## Ge at the Σ11 (113)[1$\bar{1}$0] symmetric tilt grain boundary of fcc Ir, solute on the Ir site 2.3 Å away from the interface plane, boundary area of 0.86 nm² per solute atom
r2SCAN results
remark: this method missed its lab check
solute binding energy relative to a substitutional site in bulk Ir, negative if bound: 0.03 eV